First-principles data

[DD-PBE0 on HSE06 geometries] monoclinic ZrO₂ in P2₁/c, S substitutional on O (S_{O}), charge -1, spin 1/2, on the O site with 3 Zr at a mean 2.09 Å, about C1 symmetry, nucleus: Zr with 6 O at 2.15 to 2.29 Å and 1 S at 2.42 Å, with the most spin: atomic spin population (Voronoi partitioning) = 0.359 electrons
[r2SCAN on HSE06 geometries] quartz (SiO₂) in P3₂21, Sn–Hf complex (Sn_{Si}–Hf_{Si}), charge -1, spin 1/2, about C1 symmetry, nucleus: Sn with 4 O at 1.99 to 2.06 Å, part of the defect and with the most spin (remark: a lower, rearranged state exists): atomic spin population (Voronoi partitioning) = 0.454 electrons
[HSE06] MgO in Fm-3m, Mn on Mg's site, charge 0, spin 5/2, about Oh symmetry, nucleus: Mn with 6 O at 2.16 Å, part of the defect and with the most spin: atomic spin population (Voronoi partitioning) = 4.589 electrons, s-orbital spin population in the atom's PAW sphere = 0.019 electrons, p-projected spin magnetization within the atom's PAW sphere = 0.022 electrons, integrated d spin density inside the atomic PAW sphere = 4.491 electrons
[r2SCAN on HSE06 geometries] monoclinic HfO₂ in P2₁/c, Nb–Lu complex (Nb_{Hf}–Lu_{Hf}), charge +1, spin 1/2, about C1 symmetry, nucleus: Hf with 7 O at 2.06 to 2.18 Å, 2.16 Å from the atom with the most spin: atomic spin population (Voronoi partitioning) = -0.014 electrons
[r2SCAN on HSE06 geometries] cubic diamond (C), substitutional Y (Y_{C}), charge 0, spin 1/2, about Cs symmetry, nucleus: C with 4 C at 1.51 to 1.56 Å, 2.19 Å from the atom with the most spin, mean of 2 alike: atomic spin population (Voronoi partitioning) = 0.025 electrons
[PBEsol on HSE06 geometries] hexagonal La2O3 in P-3m1, F on O's site next to Zr on La's site, charge +1, spin 1/2, on the O site with 6 La at a mean 2.73 Å, about C1 symmetry, nucleus: La with 6 O at 2.32 to 2.66 Å and 1 F at 2.76 Å, 4.08 Å from the atom with the most spin: atomic spin population (Voronoi partitioning) = 0.009 electrons
[HSE06] wurtzite AlN in P6₃mc, Ru substitutional on Al (Ru_{Al}), charge +2, spin 1/2, about Cs symmetry, nucleus: Ru with 4 N at 1.86 to 1.96 Å, part of the defect and with the most spin: atomic spin population (Voronoi partitioning) = 0.687 electrons, s-orbital spin population in the atom's PAW sphere = 0.003 electrons, p-projected spin magnetization within the atom's PAW sphere = -0.005 electrons, integrated d spin density inside the atomic PAW sphere = 0.672 electrons, f-electron spin density integrated over the atomic PAW sphere = -0.001 electrons
[DD-PBE0 on HSE06 geometries] zinc blende InP, In on the P site (In_{P}), charge -1, spin 1/2, about Cs symmetry, nucleus: P with 4 In at 2.56 to 2.57 Å, 4.26 Å from the atom with the most spin, mean of 2 alike: atomic spin population (Voronoi partitioning) = 0.062 electrons
[r2SCAN on HSE06 geometries] diamond cubic Si in Fd-3m, Zn on Si's site next to interstitial Ni, charge -1, spin 1/2, about Cs symmetry, nucleus: Si with 4 Si at 2.33 to 2.45 Å and 1 Ni at 2.34 Å, 2.34 Å from the atom with the most spin, mean of 2 alike: atomic spin population (Voronoi partitioning) = -0.002 electrons
[HSE06] HfSiO₄ in I4₁/amd, Al–Al complex (Al_{Si}–Al_{Si}), charge -1, spin 1/2, about Cs symmetry, nucleus: Al with 4 O at 1.70 to 1.81 Å, part of the defect, 1.81 Å from the atom with the most spin (remark: this charge is never the stable one): atomic spin population (Voronoi partitioning) = -0.005 electrons, s-orbital spin population in the atom's PAW sphere = -0.003 electrons, p-projected spin magnetization within the atom's PAW sphere = -0.006 electrons
[HSE06] diamond-cubic Ge, substitutional Cu (Cu_{Ge}), at the measured lattice, charge -2, spin 1/2, about Cs symmetry, nucleus: Ge with 4 Ge at 2.45 to 2.46 Å, 2.46 Å from the atom with the most spin, mean of 2 alike (remark: probably depends on the cell's size; sensitive to the k-mesh): atomic spin population (Voronoi partitioning) = 0.031 electrons, s-orbital spin population in the atom's PAW sphere = 0.002 electrons, p-projected spin magnetization within the atom's PAW sphere = 0.013 electrons, integrated d spin density inside the atomic PAW sphere = 0.002 electrons
[HSE06] zinc blende SiGe, Mn substitutional on Si (Mn_{Si}), an ordered alloy, charge -1, spin 2, about Cs symmetry, nucleus: Ge with 3 Si at 2.36 to 2.40 Å and 1 Mn at 2.47 Å, 2.47 Å from the atom with the most spin, mean of 2 alike (remark: may be spin-contaminated): atomic spin population (Voronoi partitioning) = -0.046 electrons, s-orbital spin population in the atom's PAW sphere = -0.011 electrons, p-projected spin magnetization within the atom's PAW sphere = -0.052 electrons, integrated d spin density inside the atomic PAW sphere = 0.007 electrons
[PBEsol on HSE06 geometries] zinc blende GaP, vacancy–Mg complex (v_{P}–Mg_{Ga}), charge -1, spin 1/2, about Cs symmetry, nucleus: Ga with 4 P at 2.36 to 2.37 Å, 3.98 Å from the atom with the most spin: atomic spin population (Voronoi partitioning) = 0.017 electrons
[HSE06] HfZrO4 in Pc, La on Zr's site next to a vacancy of O, polar orthorhombic phase, Hf and Zr in alternate (001) planes, charge 0, spin 1/2, on the O site with 1 Hf and 2 Zr at a mean 2.11 Å, about C1 symmetry, nucleus: Hf with 6 O at 2.04 to 2.20 Å, with the most spin: atomic spin population (Voronoi partitioning) = 0.252 electrons, s-orbital spin population in the atom's PAW sphere = 0.005 electrons, p-projected spin magnetization within the atom's PAW sphere = 0.007 electrons, integrated d spin density inside the atomic PAW sphere = 0.111 electrons
[r2SCAN on HSE06 geometries] beta-Si₃N₄, Ti–C complex (Ti_{Si}–C_{Si}), charge -3, spin 1/2, about C1 symmetry, nucleus: Ti with 4 N at 1.91 to 2.07 Å, part of the defect and with the most spin: atomic spin population (Voronoi partitioning) = 0.889 electrons
[r2SCAN on HSE06 geometries] 4H-SiC in P63mc, Cl on C's site next to Ti on Si's site, 4H polytype, charge -1, spin 1, on the quasi-cubic site of C and the quasi-cubic site of Si, about Cs symmetry, nucleus: C with 3 Si at 1.81 to 1.82 Å and 1 Ti at 2.05 Å, 2.05 Å from the atom with the most spin, mean of 3 alike: atomic spin population (Voronoi partitioning) = 0.036 electrons
[PBEsol on HSE06 geometries] corundum (Al₂O₃), La–C complex (La_{Al}–C_{O}), charge +1, spin 1/2, about C1 symmetry, nucleus: La with 9 O at 2.16 to 2.99 Å and 1 C at 2.38 Å, part of the defect, 2.38 Å from the atom with the most spin (remark: this charge is never the stable one): atomic spin population (Voronoi partitioning) = 0.022 electrons
[PBEsol on HSE06 geometries] zircon-type ZrSiO₄, vacancy–P complex (v_{O}–P_{Si}), charge 0, spin 1/2, about Cs symmetry, nucleus: Si with 4 O at 1.62 to 1.63 Å, 7.3 Å from the atom with the most spin: atomic spin population (Voronoi partitioning) = 0.002 electrons
[HSE06] rutile SnO₂, Os substitutional on Sn (Os_{Sn}), charge +3, spin 1/2, about D2h symmetry, nucleus: Os with 6 O at 1.85 to 1.89 Å, part of the defect and with the most spin: atomic spin population (Voronoi partitioning) = 0.674 electrons, s-orbital spin population in the atom's PAW sphere = 0.049 electrons, p-projected spin magnetization within the atom's PAW sphere = 0.006 electrons, integrated d spin density inside the atomic PAW sphere = 0.689 electrons, f-electron spin density integrated over the atomic PAW sphere = -0.010 electrons
[DD-PBE0 on HSE06 geometries] zinc blende GaAs, N–Ga complex (N_{As}–Ga_{As}), charge +1, spin 1/2, about C1 symmetry, nucleus: As with 4 Ga at 2.44 to 2.46 Å, 4.06 Å from the atom with the most spin: atomic spin population (Voronoi partitioning) = 0.034 electrons
[HSE06] wurtzite GaN in P63mc, Cd on Ga's site next to Cd on Ga's site, charge +1, spin 3/2, about C1 symmetry, nucleus: Cd with 4 N at 2.11 to 2.19 Å, part of the defect, 2.14 Å from the atom with the most spin: atomic spin population (Voronoi partitioning) = 0.066 electrons, s-orbital spin population in the atom's PAW sphere = -0.031 electrons, p-projected spin magnetization within the atom's PAW sphere = 0.038 electrons, integrated d spin density inside the atomic PAW sphere = 0.076 electrons, f-electron spin density integrated over the atomic PAW sphere = 0.006 electrons